Simulation summary

With r2SCAN+U, we obtain for CuZnTa2O7 in #29 a magnetic moment per atom of 0.00 μ_B/atom.
Calculations on Ge5As5P24 in #2 with r2SCAN+rVV10 yield a magnetic moment per atom of 0.00 μ_B/atom.
Calculations on Ba3P in #166 with r2SCAN+rVV10 (remark: the magnetic order is undecided) yield a magnetic moment per atom of 0.00 μ_B/atom.
Calculations on double perovskite Ba2ScNbO6 in #225 with r2SCAN yield a magnetic moment per atom of 0.00 μ_B/atom.
Calculations on LaN in #216 with HSE06 yield a magnetic moment per atom of 0.00 μ_B/atom.
With r2SCAN, we obtain for CuSc3Zr4N8 in #166 a magnetic moment per atom of 0.00 μ_B/atom.
Calculations on AlVWO6 in #65 with r2SCAN+U yield a magnetic moment per atom of 0.00 μ_B/atom.
Calculations on HfCr6Ge5As in Pm with r2SCAN yield a magnetic moment per atom of 0.00 μ_B/atom.
Calculations on Hf6WO6N6 in #148 with r2SCAN yield a magnetic moment per atom of 0.00 μ_B/atom.
With r2SCAN, we obtain for ordered ZnHf0.5Ti0.5N2 in #156 a magnetic moment per atom of 0.00 μ_B/atom.
With r2SCAN, we obtain for Al2SeO6 in #162 a magnetic moment per atom of 0.00 μ_B/atom.
With r2SCAN, we obtain for Lu2TlC in R-3m a magnetic moment per atom of 0.00 μ_B/atom.
Calculations on Hf4TiAl3C7 in #156 with r2SCAN yield a magnetic moment per atom of 0.00 μ_B/atom.
With HSE06, we obtain for SrCdTaN3 in Cc a magnetic moment per atom of 0.00 μ_B/atom.
With HSE06, we obtain for Li2TiO3 in C2/c a magnetic moment per atom of 0.00 μ_B/atom.
Calculations on La2BiTh2O3NTe in #6 with HSE06 yield a magnetic moment per atom of 0.00 μ_B/atom.